Formula	System	Method	Remark	Result
Si(111) covered by Zr5Ge3	-	r²SCAN with HSE06 band edges	-	n-type Schottky barrier height 0.55 eV; p-type Schottky barrier height 0.57 eV
B in place of Si at the interface of TiSi(001) on Si(111)	1.95×10¹⁴ per cm²	HSE06	another sort of site lies lower; the contact is strongly strained; the reference site may not be converged; a lone dopant may differ; an idealized interface; the same calculation in r2SCAN failed its lab check	segregation energy from bulk Si -0.87 eV; interfacial segregation energy relative to bulk TiSi -0.74 eV; ΔE for impurity transfer (bulk Si → bulk TiSi) -0.13 eV